Simulation summary

Within r²SCAN + SOC, Zr$_{5}$Ti$_{7}$O$_{24}$ (space group Pc) is found to have a spin splitting of the valence band of 0.00 meV and an energy separation of the spin-split conduction bands of 0.00 meV.